First-principles data

| Crystal | Theory | Remark | lg(k$_{fwd}$/s⁻¹) at 200 °C | lg(k$_{fwd}$/s⁻¹) at 300 °C | lg(k$_{fwd}$/s⁻¹) at 400 °C | log10 of the reverse rate constant in s⁻¹ at 300 °C, per site at unit coverages | log10 of the probability of reaction per surface impingement from the gas at 300 °C |
|---|---|---|---|---|---|---|---|
| HCN* → CN* + H* on Rh(100) | harmonic transition-state theory on optB88-vdW//rev-vdW-DF2 | the same calculation in rev-vdW-DF2 missed its lab check on barriers | 7.3 | 8.4 | 9.1 | 6.3 | 0.0 |